WMoRu6 in P-6m2, -0.75% uniaxial strain along [1-100] / PET-OMAD-S (machine-learned potential) / average volume per atom: 13.8 Å³ per atom